a (010) slab in vacuum with 10 cation layers cleaved from bulk θ-Al2O3 (space group C2/m) (orientation given in the axes of a 11.8 × 2.9 × 5.6 Å cell, both faces clean) was studied in r2SCAN+rVV10 (remark: not checked against measurements), where its surface stress f along the 5.61 Å cell axis (f > 0 for tension) equals -1.80 N/m, its surface stress τ transverse to the 5.61 Å unit-cell edge (τ > 0 tensile) equals 0.42 N/m and its magnitude of the shear component of the surface stress along the 5.61 Å axis equals 0.62 N/m.